vanadium aluminium carbide MAX phase (space group P63/mmc, hexagonal), neutral vanadium-on-aluminum antisite, 32 atoms/cell by PBEsol -> near-Fermi-level density of states (DOS, window half-width ≈ 0.4 eV) 0.586 states/eV per atom